{"formula": "(11-20)-oriented CdHgZn2S4 surface", "sg": "P3m1", "case": "d_slab = 8.0 Å", "xc": "GGA-PBE", "electron affinity [eV]": 4.34}
{"formula": "(001)-oriented orthorhombic perovskite strontium stannate surface", "sg": "Pnma", "case": "d_slab = 8.7 Å", "xc": "PBEsol+D3(BJ)", "electron affinity [eV]": 4.75}
{"formula": "ordered In0.5Ga0.5Se", "sg": "R3m", "case": "sheet, layer count 4", "xc": "rVV10", "remark": "doubtful", "electron affinity [eV]": 4.91}
{"formula": "(010)-oriented Cd3S2Se surface", "sg": "Imm2", "case": "d_slab = 12.6 Å", "xc": "optB86b-vdW", "electron affinity [eV]": 4.71}
{"formula": "(100)-oriented PbFCl-type BaFCl surface", "case": "d_slab = 6.6 Å", "xc": "rev-vdW-DF2", "electron affinity [eV]": 1.63}
{"formula": "(11-20)-oriented ordered AlP0.5As0.5 surface", "sg": "R3m", "case": "d_slab = 7.9 Å", "xc": "HSE06@PBE", "electron affinity [eV]": 3.99}
{"formula": "MoSTe", "sg": "R3m", "case": "sheet, thickness 1 layer", "xc": "WC", "remark": "doubtful", "electron affinity [eV]": 4.83}
{"formula": "(11-20)-oriented wurtzite indium(III) antimonide surface", "case": "d_slab = 6.9 Å", "xc": "GGA-PBEsol", "electron affinity [eV]": 4.29, "expt.": "InSb (zincblende, F-43m): electron affinity = 4.59 eV (298 K)"}
{"formula": "PbSn3O4", "case": "Sb substituting for Pb in a sheet, 1 in 4", "xc": "HSE", "electron affinity [eV]": 2.20}
{"formula": "(11-20)-oriented CuPt-ordered In0.5Ga0.5Sb surface", "case": "d_slab = 8.9 Å", "xc": "DFT-LDA", "electron affinity [eV]": 4.15}
{"formula": "(010)-oriented In4GaAs2Sb3 surface", "sg": "Cm", "case": "d_slab = 8.9 Å", "xc": "PBEsol+D3", "electron affinity [eV]": 3.70}
{"formula": "(11-20)-oriented GaAl3N3P surface", "sg": "P3m1", "case": "d_slab = 5.0 Å", "xc": "GGA-PBE", "electron affinity [eV]": 4.00}